First-principles data

an O vacancy in amorphous Al-Sn-Zn oxide (Al:Sn:Zn = 1:2:4), mean over sites
functional: HSE06 + transition-state theory with r²SCAN prefactors
remark: a learned potential made the glass; not checked against measurements; in r2SCAN it would probably ionise first at most sites; a larger cell would probably lower r2SCAN's barrier at some sites
log10 of the vacancy hop rate (s⁻¹), lowest-barrier hop, charge state 0, 100 °C: -6.2
log10 of the vacancy hop rate (s⁻¹), lowest-barrier hop, charge state 0, 250 °C: -0.5
log10 of the vacancy hop rate (s⁻¹), lowest-barrier hop, charge state 0, 400 °C: 2.6

amorphous InGaZnO_x (In/Ga/Zn molar ratio 4/2/3), H atom (neighbours Ga at 1.62 Å (which has 2 O), In at 2.06 Å (5 O); nearest O at 2.36 and 2.48 Å) at an O vacancy with one H 2.8 Å away (charge 0; as H on metal; the missing O was bonded to 2 In and 1 Ga; the metals nearest to the vacant site are Ga at 1.8 Å, Ga at 2.3 Å, In at 2.4 Å, Zn at 2.5 Å and In at 2.9 Å)
functional: r2SCAN meta-GGA
remark: not checked against measurements; a learned potential made the glass; it may ionize in a larger cell; this form is never the stable one in HSE06
Fermi contact term of the ¹H hyperfine interaction: 162 MHz
¹H hyperfine interaction along the principal axis of weakest coupling: 158 MHz
intermediate-magnitude principal value of the ¹H hyperfine tensor: 159 MHz
strongest principal hyperfine coupling to the hydrogen-1 nucleus: 168 MHz

second intermediate in the aqueous oxidation of the Si-Ge bond of Si(GeH3)(OH)F-GeH3 (a cluster model of SiGe) by HO2⁻, 3 further explicit waters, etchant at 1 mol/L, multistep oxidation; at this point: with the bond broken and a new group on the center
functional: ωB97M-V/SMD//B3LYP-D4
charge of the central Si in Knizia's intrinsic atomic orbital scheme: 1.61 e
net atomic charge of the leaving Ge from IAO population analysis: -0.35 e

CoSi2 (space group Fm-3m), In on Si's site near Si on Co's site
functional: r2SCAN meta-GGA
remark: not checked against measurements
formation energy relative to that of In on Co's site: -0.31 eV

bare monoclinic HfO2(-111), F atom (bonded to Hf of the surface) of reacted CF2 (split into CF (on Hf and O) and F (on Hf)), coverage 0.76 per nm²
functional: r²SCAN+rVV10
remark: other products may be lower
length of the F-Hf bond to the substrate: 1.94 Å
z coordinate relative to the highest non-hydrogen atom of the slab without adsorbate: 0.6 Å

amorphous InGaZnO_x (In/Ga/Zn molar ratio 2/3/1), O atom (bonded to 1 Ga and 2 Zn; 3.37 Å from the defect) at an O vacancy holding two H (charge 0; as two H on metals; the missing O was bonded to 2 In and 1 Ga; nearest metals Ga at 1.8 Å, In at 2.1 Å, In at 2.5 Å, Ga at 3.0 Å and Zn at 3.0 Å)
functional: r2SCAN meta-GGA
remark: such values missed their lab check; a learned potential made the glass
¹⁷O quadrupolar coupling constant C_Q: 4.56 MHz
ηQ: 0.80

indium zinc oxide (amorphous, 5 In per 1 Zn), O atom (bonded to 2 In and 2 Zn; 3.02 Å from the defect) at interstitial H (charge -1; as H on metal; nearest metals In at 1.8 Å, Zn at 1.9 Å, In at 2.8 Å, Zn at 2.9 Å and In at 2.9 Å)
functional: r2SCAN meta-GGA
remark: such values missed their lab check; a learned potential made the glass; usually not the lowest form at this charge
¹⁷O quadrupolar coupling constant C_Q: -2.46 MHz
ηQ: 0.65

reaction SiH3CH3* → SiH2CH3* + H* on Ni/Si-terminated NiSi(111) precovered with 1.9 (Cp) per nm², 1.54 nm² cell
functional: RPBE//rev-vdW-DF2
reverse reaction barrier with respect to separately adsorbed products: 1.48 eV